Computed values

## Nb2Ni2GeSi in P4mm, point defect Ti_Nb (next to 4 Ge, 4 Nb, 4 Ni and 1 Si), substitution level 1/8
r2SCAN results
energy of substitution: -0.31 eV

## HfMoGe(001) surface in Pnma, 4.1 Å slab
HSE06 results
calculated energy gap: 0.00 eV

## MnZnGa4O8 in F-43m
HSE06 results
highest spin magnetic moment among all atomic sites: 4.529 μB
ΔE_mix vs. Fd-3m ZnGa2O4 and Fd-3m MnGa2O4: 1.335 meV atom⁻¹

## IrSn4 in P4/nbm
r2SCAN results
frequency of the lowest Γ-point optical mode (negative values denote imaginary frequencies): 32.27 cm^-1

## stannite Cu2ZnGeTe4, point defect Nb_Cu, substitution level 1/8
r2SCAN results
remark: doubtful: the moment doesn't fit the electron count, so bands are partly filled on this k-mesh
total magnetic moment per cell: 0.800 μB
highest spin magnetic moment among all atomic sites: 0.869 μB

## SrCoAsO6 in P312
PET-OMat-S+D3(BJ) (machine-learned potential) results
bulk elastic modulus: 106 GPa

## TaW3S2Se6 in Pm, I substituting for Se (site 5 of 6), 1 in 12
PET-OMat-S (machine-learned potential) results
remark: doubtful: it includes the strain energy of another functional's geometry
energy of substitution: 1.61 eV

## RhPt2Ga2(11-20) surface in P-3m1, 8.2 Å slab
r2SCAN results
DOS near EF (about ±0.2 eV): 0.464 states/eV per atom

## V2Rh3(010) surface in Immm, 7.1 Å slab
PBEsol results
DOS near EF (about ±0.2 eV): 1.241 states/eV per atom

## LuCo2Ge2(100) surface in I4/mmm, 3.9 Å slab
r2SCAN+rVV10 results
DOS near EF (about ±0.2 eV): 0.924 states/eV per atom

## Ta3Ge2 in P4/mbm
r2SCAN results
DOS near EF (about ±0.2 eV): 0.500 states/eV per atom

## NaMg7C12 in P1, middle impurity pair
LDA results
remark: doubtful: it includes the strain energy of another functional's geometry
energy change ΔE on forming the pair from isolated defects: -0.017 eV

## Ba5RhAu2(010) surface in Pbam, 13.4 Å slab
HISS results
remark: doubtful: it includes the strain energy of another functional's geometry
surface energy σ: 0.19 J m⁻²

## In7P4Sb3 in P1, neutral point defect v_P (site 3 of 4), periodic cell with 28 atoms
PBEsol results
calculated E_gap (HOMO-LUMO): 0.000 eV

## Yb2Au3Sn2 in C2/m
r2SCAN results
remark: doubtful: the average over energy may be far from the value at the Fermi level itself, and can even change the other way
DOS near EF (about ±0.4 eV): 3.837 states/eV per atom

## Ni3Sn4 in P-1
HSE06 results
DOS near EF (about ±0.4 eV): 0.324 states/eV per atom